Calculated properties

Calculations on PbCd3S2Se2 (Cm, no. 8) ((100) biaxial strain, ε = -1%) with PBEsol yield a computed smallest direct gap of 1.269 eV.
Calculations on MgZn5O6 (P3m1) (+2% biaxial strain in the (0001) plane, other dimensions held) with PBE0@PBE yield a computed smallest direct gap of 3.337 eV.